Compound & Case & Functional & Shortest C_ads–Cu_surf bond distance [Å] \\
\hline
hexafluorobutadiene adsorbed on bare Cu(111) & molecular adsorption, coverage 1.14 nm⁻² & rev-vdW-DF2 & 2.05 \\